First-principles data

1. amorphous Zn2SiO4, reaction Zn-O + CH3OH → Zn-OCH3 + H-O of one molecule with one Zn-O bond, at one 1.94 Å bond picked for a low transition state, with the attacked Zn bonded to 4 O, and the leaving O to 1 Si and 2 Zn at angles of 91° and 164° to the bond: transition-state theory on r2SCAN+rVV10 (remark: not checked against measurements; a learned potential made the glass; other bonds change too; the search is unsure in glasses with a metal; rough, as the saddle's unstable mode wasn't resolved; the attacked bond doesn't fully break; counted from a lower form of the glass; no tunnelling or back reaction) base-10 logarithm of the per-bond reaction rate in s⁻¹ under equilibrium with the gas phase (p = 1 bar, T = 400 °C) 7.5, base-10 logarithm of the per-bond reaction rate in s⁻¹ under equilibrium with the gas phase (p = 1 bar, T = 900 °C) 5.6